Calculated properties

a single Co adatom at a B step (with a triangular microfacet) of Ag(111); transition-state theory on RPBE with r2SCAN+rVV10's prefactor (remark: the same calculation in r2SCAN+rVV10 missed its lab check on barriers; only a scale, as the barrier is under 3 kT); rate per path of hopping on the terrace (25 °C): 2.3e+11 s⁻¹; rate per path of hopping on the terrace (100 °C): 3.6e+11 s⁻¹; rate per path of hopping on the terrace (250 °C): 6e+11 s⁻¹; rate per path of hopping on the terrace (400 °C): 8e+11 s⁻¹